First-principles data

[PET-OMat-S (machine-learned potential)] W3Si2 (space group P4/mbm), (001) biaxial strain, ε = +1%: E_strain = 1.808 meV atom⁻¹, average in-plane stress (tensile positive) = 2.084 GPa
[GGA-PBEsol] tetragonal Cu2CdGeSe4, (100) biaxial strain, ε = -1.5%: E_strain = 2.187 meV atom⁻¹, average in-plane stress (tensile positive) = -1.005 GPa
[GGA-PBEsol] Na2AgTl3S6 (space group C2/m), (001) biaxial strain, ε = +2.25%: E_strain = 6.141 meV atom⁻¹, average in-plane stress (tensile positive) = 1.995 GPa
[rigid-ion Morse (force field)] Zr3GeO8 (space group I-42m), -1.6% uniaxial strain along [001]: E_strain = 3.824 meV atom⁻¹, longitudinal stress in uniaxial tension (+) or compression (−) = -7.044 GPa
[r2SCAN+rVV10] MoSeTe (space group Cm), (100) biaxial strain, ε = -1.5%: E_strain = 6.459 meV atom⁻¹, average in-plane stress (tensile positive) = -2.896 GPa
[PET-OMAD-S (machine-learned potential)] GeSi2O6 (space group C222), (001) biaxial strain, ε = -1.6%: E_strain = 2.549 meV atom⁻¹, average in-plane stress (tensile positive) = -1.751 GPa
[DFT-LDA] Y2ScAlO6 (space group R-3), -1.6% strain applied along the [0001] axis: E_strain = 2.275 meV atom⁻¹, longitudinal stress in uniaxial tension (+) or compression (−) = -4.251 GPa
[DFT-LDA] RaCrS2 (space group P4/nmm), (001) biaxial strain, ε = +1.5%: E_strain = 5.517 meV atom⁻¹, average in-plane stress (tensile positive) = 2.485 GPa
[r²SCAN] In2Al5Sb6As (space group R3m), (0001) biaxial strain, ε = -4.5%: E_strain = 47.85 meV atom⁻¹, average in-plane stress (tensile positive) = -6.003 GPa
[MEAM (force field)] Ni2Cu3 (space group Immm), (100) biaxial strain, ε = +2%: E_strain = 8.116 meV atom⁻¹, average in-plane stress (tensile positive) = 5.547 GPa
[MACE-MPA-0 (machine-learned potential)] Nb2PtCo3 (space group R-3m), +1% strain applied along the [1-100] axis: E_strain = 0.926 meV atom⁻¹, longitudinal stress in uniaxial tension (+) or compression (−) = 2.153 GPa
[PET-OMat-S (machine-learned potential)] Al7P4Sb3 (space group R3), under biaxial strain of -3% in the (11-20) plane, other dimensions fixed: E_strain = 23.17 meV atom⁻¹, average in-plane stress (tensile positive) = -5.399 GPa
[r²SCAN] Rb2LiAsF6 (space group Fm-3m), -1.2% strain applied along the [001] axis: E_strain = 0.252 meV atom⁻¹, longitudinal stress in uniaxial tension (+) or compression (−) = -0.470 GPa
[MACE-MPA-0+D3(BJ) (machine-learned potential)] R-Nb2O5, under biaxial strain of +2% in the (010) plane, other dimensions fixed: E_strain = 10.43 meV atom⁻¹, average in-plane stress (tensile positive) = 5.380 GPa
[PET-OMAD-S (machine-learned potential)] ZnCd4S4Se (space group P1), -1% strain applied along the [010] axis: E_strain = 0.415 meV atom⁻¹, longitudinal stress in uniaxial tension (+) or compression (−) = -0.536 GPa
[r²SCAN] Sc4FeAl3 (space group P4/mmm), +2.4% biaxial strain in the (001) plane, other dimensions held (remark: doubtful): E_strain = 12.74 meV atom⁻¹
[r²SCAN] NbNi (space group Pmma), +2.4% strain applied along the [001] axis (remark: doubtful): E_strain = 3.809 meV atom⁻¹
[rMS-RPBEl] CuAu-ordered CuInS2 (space group P-4m2), +1.6% biaxial strain in the (001) plane: E_strain = 1.948 meV atom⁻¹, average in-plane stress (tensile positive) = 1.127 GPa
[r²SCAN] scheelite-type YVO4, (100) biaxial strain, ε = -1.2%: E_strain = 2.654 meV atom⁻¹, average in-plane stress (tensile positive) = -2.743 GPa
[PET-OMat-S+D3(BJ) (machine-learned potential)] Cs2CoSeSF (space group Cm), +2% strain applied along the [11-20] axis: E_strain = 1.523 meV atom⁻¹, longitudinal stress in uniaxial tension (+) or compression (−) = 1.070 GPa
[EAM (force field)] PtAuAg10 (space group Cm), +1.6% strain applied along the [010] axis: E_strain = 2.025 meV atom⁻¹, longitudinal stress in uniaxial tension (+) or compression (−) = 2.402 GPa
[MACE-MPA-0 (machine-learned potential)] tetragonal SrCuO2, (100) biaxial strain, ε = -1.2%: E_strain = 2.431 meV atom⁻¹, average in-plane stress (tensile positive) = -2.444 GPa
[DFT-LDA] InBi (space group P4/nmm), (110) biaxial strain, ε = +1.6%: E_strain = 3.306 meV atom⁻¹, average in-plane stress (tensile positive) = 1.018 GPa
[GGA-PBEsol] Zr8Co2N (space group C2/m), +2.4% strain applied along the [010] axis: E_strain = 4.723 meV atom⁻¹, longitudinal stress in uniaxial tension (+) or compression (−) = 3.629 GPa
[GFN1-xTB (tight binding)] rhombohedral graphite (C) (space group R-3m), +1.2% strain applied along the [1-100] axis: E_strain = 4.041 meV atom⁻¹, longitudinal stress in uniaxial tension (+) or compression (−) = 12.57 GPa
[MACE-MPA-0 (machine-learned potential)] MgCdZn2O4 (space group R3m), under uniaxial strain of +2% in the [0001] direction, other dimensions fixed: E_strain = 3.325 meV atom⁻¹, longitudinal stress in uniaxial tension (+) or compression (−) = 3.922 GPa
[SevenNet-0 (machine-learned potential)] Zr4Co3NiSi4 (space group I-42m), +0.5% biaxial strain in the (001) plane: E_strain = 0.629 meV atom⁻¹, average in-plane stress (tensile positive) = 1.223 GPa
[GGA-PBEsol] Sc5Co4Pd (space group P4/mmm), (001) biaxial strain, ε = -3% (remark: doubtful): E_strain = 19.82 meV atom⁻¹
[PET-MAD-S 1.6 (machine-learned potential)] tetragonal U3Si, under biaxial strain of +3.6% in the (100) plane, other dimensions fixed: E_strain = 40.84 meV atom⁻¹, average in-plane stress (tensile positive) = 8.663 GPa
[PET-OMat-S (machine-learned potential)] β-Zn2V2O7, applied [010]–[100] shear of +1.8%: E_strain = -3.983 meV atom⁻¹, shear stress τ = -1.305 GPa
[GGA-PBEsol] HfTi3Si2C6 (space group P3m1), under uniaxial strain of +2.4% in the [11-20] direction, other dimensions fixed: E_strain = 5.693 meV atom⁻¹, longitudinal stress in uniaxial tension (+) or compression (−) = 6.561 GPa
[PET-MAD-S 1.6+D3(BJ) (machine-learned potential)] HfTiS3Se (space group Cm), +5.4% shear strain between [001] and [010]: E_strain = 10.03 meV atom⁻¹, shear stress τ = 2.841 GPa